With GGA-PBEsol, we obtain for MgNb₂Rh₃ in No. 123 a bulk modulus of 180 GPa.